Computed values

MACE-MPA-0 (machine-learned potential) predicts that Sn5SeTe4 (space group R-3m) (-0.5% biaxial strain in the (0001) plane) has an energy relative to the unstrained cell of 0.256 meV/atom and a mean in-plane stress, positive in tension of -0.258 GPa.
GGA-PBE predicts that Ti3Co2Al2 (space group C2/m) has a density of states within about 0.2 eV of the Fermi level of 0.868 states/eV per atom.
MACE-MPA-0 (machine-learned potential) predicts that antiperovskite PtCr3N has a volume of 11 Å³ per atom.
HSE06@PBE predicts that GeSi7 (space group P-43m) (under uniaxial strain of +1% in the [111] direction) has a calculated smallest direct gap of 0.938 eV.
PET-OMat-S (machine-learned potential) gives In4Mo (space group Immm) (at 2 GPa) a volume of 24 Å³ per atom.
MACE-MPA-0 (machine-learned potential) predicts that Sn3Cu2AuNi6 (space group Immm) (-1% (100) biaxial strain) has a volume of 14 Å³ per atom.
MACE-MPA-0 (machine-learned potential) gives Sr3GeSe (space group P3m1) a volume of 36 Å³ per atom.
PET-OMat-S (machine-learned potential) gives ZnMgO2 (space group R3m) (under uniaxial strain of +2.4% in the [11-20] direction) a volume of 12 Å³ per atom.
GGA-PBE gives PdPtGeSi (space group Pm) (-1.5% biaxial strain in the (100) plane) a volume of 16 Å³ per atom.
SevenNet-l3i5+D3(BJ) (machine-learned potential) predicts that RbCsCl2 (space group P4/mmm) (remark: without LO-TO splitting) has a highest zone-center phonon of 131 cm⁻¹.
GGA-PBEsol gives CuCo2 (space group P4/mmm) a lattice constant a of 3.965 Å, a lattice constant c of 2.485 Å, a density of 7.711 g/cm³ and a mean distance to the nearest neighbour of 2.340 Å.
vdW-DF-C09 gives ZrTiO4 (zirconium titanate) (space group Cmmm) ((001) plane strained biaxially by +1%, remaining dimensions unchanged) (remark: doubtful) an electron effective mass of 0.90 electron masses.
GGA-PBE predicts that Ca4CSeI2 (space group C2/m) has a formation energy of -1.2 eV per atom.
optB88-vdW predicts that InAg (space group P4/mmm) (initially P4/mmm) has a calculated band gap of 0.0 eV.
PET-MAD-S 1.6 (machine-learned potential) gives NbSi4C5 (space group R3m) a shear modulus (Hill average) of 131.1 GPa, a Young's modulus (Hill average) of 324.1 GPa, an elastic constant C11 of 425.7 GPa, an elastic constant C12 of 102.5 GPa, an elastic constant C13 of 77.97 GPa and an elastic constant C33 of 476.4 GPa.
GGA-PBE predicts that Ta3W2Ru5 (space group P2/m) (+1% biaxial strain in the (001) plane) has a longest distance from Ru to its first shell of neighbours of 3.122 Å and a strain normal to the (001) plane of -1.023 %.